Computed values

## Si⁰–Si²⁺–O pathway for silicon migration (entry 7, Si–Si distance of 2.40 Å and Si–O–Si angle of 136°) in model A of the interface between (001) silicon and SiO2
r2SCAN (CP2K, on a learned potential's structure) results
E_form vs. the atom in crystalline Si: 3.14 eV
activation barrier Ea for the diffusion jump: 0.763 eV